Calculated properties

Task: estimate the PBE result for the (100) surface of ThCr2Si2-type BaPd2As2 (I4/mmm) (4.5 Å film).
Answer: surface energy 0.56 J/m²

Q: What does r²SCAN give for an Al$_{6}$P$_{2}$As$_{3}$Sb(010) slab (#8) (18.2 Å thin film)?
A: The surface energy is 0.78 J/m².

Task: estimate the PET-OMat-S (machine-learned potential) result for a PtNiSi$_{2}$(010) slab (#26) (5.8 Å thin film).
Answer: surface energy 1.84 J/m²

Q: What does PBE give for a GaAl$_{3}$(010) slab (#12) (5.8 Å thin film)?
A: The surface energy is 0.79 J/m².